[r2SCAN] SiO2 in P6222: energy relative to the Fd-3m structure = -11.62 meV/atom